Formula, Space group, System, Theory, Density of states within about 0.2 eV of the Fermi energy [states/eV per atom]
ZnNaK₂F₆, Fm-3m, "(110) surface, film thickness 11.7 Å", PBEsol, 0.804